Calculated properties

At the r2SCAN meta-GGA level, V3Mo2B6 (space group Cmmm) shows a crystallographic density Dx of 6.76 g cm⁻³, an energy above the lowest-energy combination of other phases of 19 meV atom⁻¹, a cohesive energy Ec of 6.41 eV atom⁻¹ and a DOS at the Fermi level of 0.50 per eV per atom.

At the r2SCAN meta-GGA level, Sn2Pd9Hf (space group P4/mmm) shows a crystallographic density Dx of 11.92 g cm⁻³, an energy above the lowest-energy combination of other phases of -1 meV atom⁻¹, a cohesive energy Ec of 4.78 eV atom⁻¹ and a DOS at the Fermi level of 0.18 per eV per atom.

At the r2SCAN meta-GGA level, NbTa2Ti2C5 (space group R3m) shows a crystallographic density Dx of 9.41 g cm⁻³, an energy above the lowest-energy combination of other phases of 40 meV atom⁻¹, a cohesive energy Ec of 7.77 eV atom⁻¹ and a DOS at the Fermi level of 0.29 per eV per atom.

At the r2SCAN+rVV10 level, V5Se2 (space group I4/mmm) shows a crystallographic density Dx of 6.25 g cm⁻³, an energy above the lowest-energy combination of other phases of 157 meV atom⁻¹, a cohesive energy Ec of 4.75 eV atom⁻¹ and a DOS at the Fermi level of 0.79 per eV per atom.

At the r2SCAN meta-GGA level, Nb5Ge3 (space group I4/mcm) shows a crystallographic density Dx of 8.50 g cm⁻³, an energy above the lowest-energy combination of other phases of 13 meV atom⁻¹, a cohesive energy Ec of 6.00 eV atom⁻¹ and a DOS at the Fermi level of 0.45 per eV per atom. When it is measured, the density is 8.55 g/cm³ (W5Si3 type, X-ray density).

According to r2SCAN+rVV10, Ca5In2Bi6 (space group Pbam) has a crystallographic density Dx of 6.82 g cm⁻³, an energy above the lowest-energy combination of other phases of -17 meV atom⁻¹, a cohesive energy Ec of 3.22 eV atom⁻¹ and a DOS at the Fermi level of 0.17 per eV per atom.

At the r2SCAN meta-GGA level, RuNb4Ta4 (space group I4/mmm) shows a crystallographic density Dx of 12.70 g cm⁻³, an energy above the lowest-energy combination of other phases of -6 meV atom⁻¹, a cohesive energy Ec of 7.26 eV atom⁻¹ and a DOS at the Fermi level of 1.00 per eV per atom.

According to r2SCAN meta-GGA, Ti3HfSb2 (space group I4mm) has a crystallographic density Dx of 8.01 g cm⁻³, an energy above the lowest-energy combination of other phases of 17 meV atom⁻¹, a cohesive energy Ec of 4.80 eV atom⁻¹ and a DOS at the Fermi level of 0.66 per eV per atom.